Computed values

Q: What does Tersoff (force field) give for a C1 Si4(110) slab (space group I41/amd, No. 141) (film thickness 9.9 Å)?
A: The surface energy is 1.93 J/m^2.

Q: What does DFT-PBEsol give for Mg substituting for Zn in FeZn2Al6 (space group P31m) (1 in 12)?
A: The mean density of states in a window of roughly ±0.4 eV centred on E_F is 0.443 states/eV per atom.

Q: What does r2SCAN+rVV10 give for a neutral H interstitial in Mn2RhSe4 (space group P1) (35-atom cell, from the pure elements) (remark: doubtful: it includes the strain energy of another functional's geometry)?
A: The E_form is 0.70 eV.

Q: What does DFT-PBEsol give for As3 Ga2 In3 P2 (space group C2, No. 5) (remark: doubtful: it relaxed to a cell whose proportions differ from the given one's by over 8%)?
A: The volume is 24.8 Å³ per atom.

Q: What does MS0 give for a Mn1 Sc2 Si2 Ti1(001) slab (space group P-4m2, No. 115) (film thickness 14.1 Å) (remark: doubtful: it includes the strain energy of another functional's geometry)?
A: The surface energy is 1.11 J/m^2.

Q: What does DFT-r2SCAN give for a Ni-on-Co substitution (site 4 of 5) in Co5 Pt7 (space group Cm, No. 8) (site fraction 1/15)?
A: The substitutional energy is 0.12 eV.

Task: estimate the SCAN+rVV10 result for a neutral Al monovacancy (site 6 of 9) in Al3 Ni1 Pt1 (space group P3m1, No. 156) (simulation box of 45 atoms).
Answer: mean density of states in a window of roughly ±0.4 eV centred on E_F 0.274 states/eV per atom

Task: estimate the DFT-HSE06 result for an Ag-on-Au substitution in Au2 Mg2 Y1 (space group I4/mmm, No. 139) (site fraction 1/10).
Answer: substitutional energy 1.06 eV

Task: estimate the DFT-HSE06 result for an Al-on-Cd substitution (site 1 of 5) in Cd5 S6 Zn1 (space group Pm, No. 6) (site fraction 1/20) (remark: doubtful).
Answer: substitutional energy 0.27 eV

Q: What does r2SCAN+D3(BJ) give for an Al2 Ga1 N3(100) slab (space group C2/m, No. 12) (film thickness 12.3 Å)?
A: The ionization potential (IP) is 4.79 eV.

Task: estimate the LAK result for a Pb-on-Cr substitution in Cr2 Ta1 (space group Fd-3m, No. 227) (site fraction 1/16) (remark: doubtful: it includes the strain energy of another functional's geometry).
Answer: substitutional energy 2.26 eV

Task: estimate the DFT-r2SCAN result for a neutral Zr monovacancy in B1 Cr1 Zr1 (space group P4/nmm, No. 129) (simulation box of 24 atoms).
Answer: mean density of states in a window of roughly ±0.4 eV centred on E_F 0.533 states/eV per atom, degree of spin polarisation around E_F 0.14 % and maximum site-projected spin moment 0.201 μ_B

Q: What does DFT-PBEsol give for a Ge2 La1 Rh1(001) slab (space group Cmcm, No. 63) (film thickness 4.3 Å)?
A: The electron work function is 4.05 eV.

Task: estimate the DFT-r2SCAN result for the (110) surface of CaAuZn3 (space group Cmcm) (15.3 Å film).
Answer: calculated bandgap 0.00 eV

Task: estimate the DFT-r2SCAN result for a neutral Al-on-Y antisite (4-fold site) in Al2 In1 Y5 (space group Fmmm, No. 69) (32 atoms per supercell, pure elements as reference).
Answer: E_form 0.09 eV

Q: What does DFT-PBEsol give for a Co4 Ir1 Ru2(11-20) slab (space group R3m, No. 160) (film thickness 5.2 Å)?
A: The electron work function is 4.65 eV.

Q: What does DFT (LDA) give for a neutral Cu-on-Ni antisite in Au4 Cu3 Ni1 (space group Pmmm, No. 47) (32 atoms per supercell, pure elements as reference) (remark: doubtful: it includes the strain energy of another functional's geometry)?
A: The E_form is -0.40 eV.

Q: What does SOGGA give for RuCoNi (space group C2/m)?
A: The mean density of states in a window of roughly ±0.2 eV centred on E_F is 1.470 states/eV per atom, the degree of spin polarisation around E_F is -7.95 % and the maximum site-projected spin moment is 1.362 μ_B.

Task: estimate the PET-MAD-S 1.6 (machine-learned potential) result for a neutral Fr-on-Rb antisite in FrRb2Br3 (space group P-3m1) (24-atom cell, from the pure elements).
Answer: E_form 0.37 eV

Task: estimate the r2SCAN+D3(BJ) result for an ultrathin sheet of Hf4 S1 Se9 Ti1 (space group Cm, No. 8) (N = 2 layers).
Answer: conduction band minimum below the vacuum level 5.37 eV

Q: What does DFT-r2SCAN give for substitutional Sb in copper (Cu) (site fraction 1/27) (remark: doubtful)?
A: The mean density of states in a window of roughly ±0.4 eV centred on E_F is 0.313 states/eV per atom.

Q: What does DFT-HSE06 give for an Ac1 Na1 Pb2 S4(100) slab (space group I4/mmm, No. 139) (film thickness 14.8 Å)?
A: The mean nearest-neighbour (NN) spacing is 2.881 Å, the vertical distance between the film's topmost and bottommost nuclei is 12.00 Å and the shortest interatomic contact is 2.803 Å.

Task: estimate the BLYP result for a Si-on-Al substitution in Al1 Co3 Sc2 (space group R-3m, No. 166) (site fraction 1/4).
Answer: mean density of states in a window of roughly ±0.4 eV centred on E_F 1.133 states/eV per atom

Q: What does vdW-DF3-opt1 give for N2 Ta1 Y1 (space group P63/mmc, No. 194) (remark: doubtful: it includes the strain energy of another functional's geometry)?
A: The E_form is -1.74 eV atom⁻¹.

Q: What does DFT-HSE06 give for Ag1 In2 Ni1 Pd1 (space group P3m1, No. 156)?
A: The calculated bandgap is 0.00 eV.

Task: estimate the DFT-r2SCAN result for a Ni1 Rh3 Ru4(11-20) slab (space group P-6m2, No. 187) (film thickness 5.4 Å).
Answer: surface energy 3.02 J/m^2

Q: What does DFT-PBEsol give for a Cu1 La1 O3(010) slab (space group Pbcm, No. 57) (film thickness 6.3 Å)?
A: The conduction band minimum below the vacuum level is 4.08 eV.

Task: estimate the r2SCAN+D4 result for a La1 P1 Te1(010) slab (space group Pnma, No. 62) (film thickness 4.0 Å).
Answer: surface energy 0.66 J/m^2

Q: What does DFT-PBEsol give for the (001) surface of Rb2TlBr3 (space group Immm) (21.5 Å film)?
A: The ionization potential (IP) is 4.74 eV.

Task: estimate the DFT-PBEsol result for the (010) surface of cadmium telluride (CdTe) (space group Pbca, No. 61) (film thickness 4.6 Å).
Answer: surface energy 0.18 J/m^2

Q: What does DFT-r2SCAN give for a Mg-on-Ag substitution in Ag2 Pt1 Y1 (space group I4/mmm, No. 139) (site fraction 1/18)?
A: The substitutional energy is -0.15 eV.

Q: What does DD-r2SCANH give for a neutral P-on-Sb antisite (next to 3 Al and 1 In) in Al5 In2 P4 Sb3 (space group Cm, No. 8) (simulation box of 70 atoms)?
A: The calculated maximum bandgap in the neighbourhood of the Fermi energy is 1.283 eV and the calculated occupied-unoccupied gap is 1.283 eV.